Simulation summary

r²SCAN gives AgHgO2 (space group P21/c) a volume of 15 Å³/atom.
r²SCAN gives MgTi2O4 (space group P41212) a volume of 11 Å³/atom.
r²SCAN gives VAs (space group Cmcm) a volume of 16 Å³/atom.
r²SCAN gives KMgNiF7 (space group Imma) a volume of 14 Å³/atom.